Calculated properties

crystal, space group, case, functional, remark, result
p(2×2) asymmetric-dimer reconstruction of clean Si(100), -, "N atom (in C8H21N2Si; bonded to H, C and Si) of reacted SiH2(NHtBu)2 (split into C8H21N2Si (on Si) and H (on Si)), coverage = 0.42/nm2", PBEsol ΔSCF on r2SCAN+rVV10 geometries, not checked against measurements; other products may be lower, "core-level N 1s binding-energy shift (relative to N bonded to H, C and Si in gaseous SiH2(NHtBu)2) 0.20 eV"
2H-MoSe2 (P63/mmc) with Zr on 4.17% of the Mo sites (6.7×10²⁰ cm⁻³), -, "bulk layered crystal, periodic array of neutral dopants, at the undoped r2SCAN+rVV10 lattice, no spin-orbit coupling", TASK on r2SCAN+rVV10 geometries, not checked against measurements; its carriers are neither clearly free nor bound, "energy of the electron valley a fraction 0.25 from K toward H, referenced to the CBM, undoped host 0.032 eV; Δ(E_valley − E_CBM) on doping for the conduction valley at fraction 0.25 from K toward H 0.022 eV; depth of the K valence valley below the VBM, undoped host 0.330 eV"
amorphous HfO2 surface with OH at an areal density of 6.7 nm⁻², -, "surface O atom (bonded to 2 H and Hf; donating an H bond to Cl, donating an H bond to O; 1.2 Å below the adsorbate-free surface's top heavy atom) beside reacted SiMe2Cl2 (split into C2H6ClSi (on O) and Cl (on Hf)), coverage = 0.84/nm2", HSE06 ΔSCF on r2SCAN+rVV10 geometries, "its lab check passed, but had no case like this; one small patch, and a learned potential made the glass; other products may be lower", binding energy Eb of the oxygen 1s level with respect to the vacuum level of the surface without adsorbates (calibrated to one measured line) 537.94 eV; XPS chemical shift of O 1s from the substrate component 3.59 eV
adsorbate-free anatase TiO2(001), -, "etch step *TiCl3 + HCl(g) → *TiCl3-Cl + H (on 1 Cl) (HCl splitting its H-Cl bond; once the site has reacted with 3 HCl), 1.28 nm² slab cell", r2SCAN+rVV10, "not checked against measurements; a barrierless path may exist; a higher saddle may lie on the way; other bonds change too; the product isn't quite the equation's; the saddle covers only a later part of the step; the saddle covers only part of the step; the surface is metastable, as it has a lower form", activation energy of the reverse reaction 0.31 eV
ZB GaAs, -, "nearest-neighbor v_As–C_As pair, net magnetization 0 μB (q = 0), 1 μB (q = -1), metastable geometry for q = 0", HISS, one charge is never the lowest (negative U); such values missed their lab check, full width at half maximum of the emission band at 0 K for hole capture at charge -1 0.16 eV
tetragonal SrTiO3, #140, "Os_Ti center, charge +1, spin 3/2, about C1 symmetry, nucleus: O with 1 Os at 1.93 Å, 1 Ti at 2.06 Å and 2 Sr at 2.73 to 2.75 Å, 1.93 Å from the atom with the most spin", HSE06, some of the distortion may be the host's own, isotropic ¹⁷O HFCC -3.29 MHz; A_dip(¹⁷O) (A∥ = A_iso + 2A_dip) 4.63 MHz; electric quadrupole interaction constant eQV_zz/h of O-17 -4.18 MHz; asymmetry parameter of the electric-field-gradient (EFG) tensor 0.01; N↑ − N↓ in the atom's Voronoi cell 0.167 electrons; net s-electron spin within the atom's projector augmented-wave sphere 0.002 electrons
a shorted capacitor of polar (Pca21) Hf0.5Zr0.5O2 (001) between Pd(110) electrodes, -, "8 cation planes thick, ordered alloy, fcc Pd strained to fit the film, abrupt single-domain model, polarization counted from cubic fluorite", LDA on r2SCAN+rVV10 geometries, the same calculation in r2SCAN+rVV10 missed its lab check; an electrode reconstructed; includes any change in the interface's bonding, n-type SBH difference between polarization states (away from minus toward the electrode) -0.48 eV
bond scission in CH3OH* to give CH3* and OH* on Ir(211) with a pre-existing CO adlayer of density 9.1 nm⁻², -, slab cell with a surface area of 1.09 nm², RPBE//rev-vdW-DF2, "only an estimate, as no saddle converged; the reactant is unbound in this method, so this means little", "forward barrier Ea,fwd, referenced to the adsorbed reactant 2.03 eV"
silicon-assisted abstraction RuOF4* + Si* → RuOF3* + SiF* on Ru(0001) precovered with 11.8 Si per nm², -, slab cell with a surface area of 1.02 nm², harmonic transition-state theory on RPBE//rev-vdW-DF2, "the surface itself rearranges; an adsorbed state may be short-lived; it may split as it lands; the layer has a lower arrangement that the search missed; the barrier may be too high, as the path starts above the reactants' lowest state; the layer rearranges into a higher form than its reference, and a lower one may exist; only an estimate, as no saddle converged; may be too fast, as any rise to the separated fragments isn't counted", log10 of the forward rate constant in site⁻¹ s⁻¹ at 200 °C and unit coverages -6.7; log10 of the forward rate constant in site⁻¹ s⁻¹ at 300 °C and unit coverages -3.2; log10 of the forward rate constant in site⁻¹ s⁻¹ at 400 °C and unit coverages -0.8
wurtzite AlN, P63mc, "Hf on Al's site next to Hf on Al's site, charge -1, spin 1/2, about Cs symmetry, nucleus: Al with 4 N at 1.86 to 1.90 Å, 3.3 Å from the atom with the most spin, mean of 2 alike", HSE06, the isotropic part lacks core polarization, smallest-magnitude principal value of the ²⁷Al hyperfine tensor 15.7 MHz; intermediate-magnitude principal component of A(²⁷Al) 15.9 MHz; largest-magnitude principal value of the ²⁷Al hyperfine tensor 19.7 MHz
amorphous ternary oxide containing indium and zinc in a mole ratio of 1 to 5, -, "O atom (bonded to 4 Zn at 1.94 to 2.03 Å), non-defective cell, melt-quench realization 4", r2SCAN with semicore states, such values missed their lab check; a learned potential made the glass, ¹⁷O quadrupolar coupling constant C_Q -2.06 MHz
Q³ α-cristobalite SiO2(101) surface (4.9 SiOH nm⁻²), -, "band of the O-H stretch of weakly hydrogen-bonded OH bonded to Si (the lower in wavenumber of 2 such; 3 modes per cell) at the reacting site before the step O-H* + Si(nPr)(OMe)3 → O-Si(OMe)3* + C3H8, 1.6 nm² per periodic cell", r2SCAN+rVV10, such values missed their lab check in r2SCAN+rVV10; rough for a hydrogen-bonded group, anharmonic wavenumber ν̃_anh (Morse approximation) 3499 cm⁻¹